Simulation summary

compound	space group	theory	magnetization M [μ_B/atom]
RbK3BH4	P-4m2	DFT (r2SCAN)	0.0